Calculated properties

PbTi2SnO6 (Fm-3m); DFT-r2SCAN; average volume per atom: 12.1 Å³/atom
Co2Mo3Nb4 (P-3m1); DFT-PBEsol; average volume per atom: 15.2 Å³/atom